Simulation summary

AlBa<sub>4</sub>Si<sub>3</sub> (space group #25), O interstitial defect by r²SCAN -> E<sub>bind</sub> (single O interstitial) 5.21 eV, volume occupied by a single inserted O atom 2.5 Å3, difference in total cell magnetic moment (with minus without one interstitial O atom) -3.74 μ_B